crystal; case; method; remark; result
amorphous Ga-Zn oxide (Ga:Zn = 1:5); "Zn atom (bonded to 3 O; to 4 O without the defect; 2.02 Å from the defect) at an O vacancy (charge 0; the missing O was bonded to 4 Zn; nearest metals Zn at 1.6 Å, Zn at 1.7 Å, Zn at 1.7 Å, Zn at 2.0 Å and Zn at 3.1 Å)"; r²SCAN; "such values missed their lab check; a learned potential made the glass"; "⁶⁷Zn quadrupole coupling C_Q (eQV_zz/h) 37.9 MHz; electric field gradient asymmetry parameter 0.33"
tetragonal strontium titanate; substitutional vanadium impurity at the Ti site, charge 0, spin 1/2, about C1 symmetry, nucleus: O with 1 V at 1.93 Å, 1 Ti at 1.96 Å and 2 Sr at 2.67 to 2.73 Å, 1.93 Å from the atom with the most spin; r2SCAN on HSE06 geometries; some of the distortion may be the host's own; "e²qQ/h for ¹⁷O -2.10 MHz; atomic spin population (Voronoi partitioning) 0.022 electrons"
substrate-free HfO₂ film with a thickness of 8 cation layers, cut parallel to the (011) plane of the polar Pca21 crystal; c as the polar axis, 3 O removed from each side per 37 Å² cell, 2 F added for every O removed; r2SCAN+rVV10; not checked against measurements; vacuum-level shift on going from the negatively to the positively polarised face -0.62 eV
4H-silicon carbide; B_{C}-B_{Si} pair, 4H, q = -1, Cs symmetry; PBEsol at r2SCAN's lattice; -; "⟨d(B–C)⟩ over 3 C neighbours of the defect B closest to C 1.697 Å; ⟨d(B–Si)⟩ over 3 Si neighbours of the defect B closest to Si 1.940 Å"
Y/V co-substituted HfO₂ (monoclinic, P21/c) with cation fractions of 9.38% and 9.38%, respectively; σ = 0, single SQS configuration, Hf₂₆Y₃V₃O₆₄; LDA; not checked against measurements; "shortest lattice parameter of the pseudocubic cell 5.045 Å; length of the middle pseudocubic axis 5.117 Å; longest pseudocubic lattice constant 5.254 Å"
hexagonal gallium nitride; Fe_{Ga}-Sc_{Ga} pair, charge +1, spin 2, about C1 symmetry, nucleus: Sc with 4 N at 2.04 to 2.13 Å, part of the defect, 3.2 Å from the atom with the most spin; DD-PBE0 on HSE06 geometries; transition-metal guests' couplings missed their lab check; "isotropic component of the ⁴⁵Sc hyperfine interaction 3.02 MHz; axial ⁴⁵Sc HFC parameter b (A∥ = A_iso + 2b) 0.69 MHz"
bare monoclinic ZrO2(-111); intact adsorbed Si(OEt)4, coverage 0.75 per nm²; r2SCAN on r2SCAN+rVV10 geometries; -; change in the vacuum energy level from the adsorbate-free to the adsorbate-covered surface -1.00 eV
otherwise H-covered Si(001) with a (2×1) reconstruction; reaction SiH3Cl(g) → SiH2Cl* + H* (dissociative adsorption) at neighbouring atoms of two dimers in one row (bare Si and bare Si), slab model with a 2.36 nm² lateral cell; transition-state theory on HSE06-D3(BJ)//r2SCAN+rVV10; "r2SCAN+rVV10 missed its lab check on barriers; a barrierless path may exist"; log10 of the number of barrier crossings per second per free site from the gas at 1 Torr, 1000 °C 4.4
near-interface C_O plus H in an a-Al₂O₃/a-InGaZnO₄ stack; depth in a-InGaZnO₄ = 6.9 Å, relative to interface 1; r²SCAN; "one site in one model; one charge is only metastable; the glass itself may hold the carrier; the passivant doesn't stay bonded at the defect; includes a wider rearrangement of the stack; an unsure charge correction; its depth differs with its charge; the same calculation in HSE06 missed its lab check"; +7/+5 CTL referenced to the VBM of amorphous InGaZnO₄ 2.36 eV
the gas-phase ligand exchange MoH2Cl2 + AlH3 → MoH3Cl + AlH2Cl; -; ωB97X-D3(BJ); -; "R_Mo–Cl (reacting bond in reactant 1) 2.23 Å; Mayer bond order in reactant 1 of the Mo–Cl bond involved in the reaction 1.09; Hirshfeld charge q_Mo in reactant 1 0.56 e; length of the aluminum–hydrogen bond that reacts in the second reactant 1.59 Å; Mayer bond order of the second reactant's reacting aluminum–hydrogen bond 0.95; Hirshfeld charge at the Al center of the second reactant 0.49 e"
Ru(0001), with a full layer of H in fcc hollows; Ga atom (bonded to 3 Cl, and to Ru of the surface) of intact adsorbed GaCl3, coverage 0.99 per nm²; RPBE ΔSCF on r2SCAN+rVV10 geometries; "its lab check passed, but had no case like this; its calibration, in a metal, may not carry over"; Ga 2p3/2 BE (vs. EF, one-point calibration to experiment) 1116.72 eV
clean Pt(111); "C atom (in CH3Al; bonded to 3 H and Al) of reacted AlMe3 (split into CH3Al (on Pt) and 2 × CH3 (on Pt)), coverage = 0.94/nm2"; PBEsol ΔSCF on r2SCAN+rVV10 geometries; "its lab check passed, but had no case like this; other products may be lower"; C 1s BE (vs. EF, one-point calibration to experiment) 283.32 eV
interstitial O near the interface of amorphous Al2O3 on amorphous In3GaZn2O8; 2.5 Å into the amorphous In3GaZn2O8 from interface 2, bonded to 1 Ga + 2 In + 1 Zn at charge +1, bonded to 3 In + 1 Zn at charge -2; HISS; "one site in one model; the defect moves or rebonds away from this site; not converged with the cell's size; the same calculation in HSE06 missed its lab check"; effective U for charge state 0 1.95 eV
B1 magnesium oxide; Ga_{Mg}-Hᵢ pair, charge +1, spin 1/2, about C4v symmetry, nucleus: Mg with 6 O at 1.93 to 2.12 Å, 2.97 Å from the atom with the most spin; DD-PBE0 on HSE06 geometries; "this charge is never the stable one; the isotropic part lacks core polarization"; "isotropic hyperfine constant a(²⁵Mg) -8.58 MHz; axial component b of the ²⁵Mg hyperfine tensor (A∥ = A_iso + 2b) -0.75 MHz"
aqueous [Zn(C6H18N4)(H2O)2]²⁺; "octahedral, singlet, ligand bound by 4 amine N; ligand, in any protonation state: triethylenetetramine"; ωB97M-V/SMD//B3LYP-D4 with 12 explicit outer waters; -; net IAO charge on the outer-sphere waters 0.21 e
MgZnO₂ in space group Pmc2₁ with 1.56% H substitution on the O sublattice, 6.6×10²⁰ cm⁻³; ordered alloy, periodic array of neutral dopants, site beside 2 Mg and 2 Zn, at the undoped r2SCAN lattice, site symmetry m, no spin-orbit coupling; r²SCAN; "not checked against measurements; another form is close in energy, and other methods may prefer it"; "ratio of doped to pristine band group velocity at the Fermi level, with supercell folding corrected for 0.86; spectral weight of the unfolded band at the Fermi surface 88 %; fraction of the band's weight on hydrogen at the Fermi surface 0.6 %; replaced-atom character of the undoped band at the Fermi surface 1.0 %"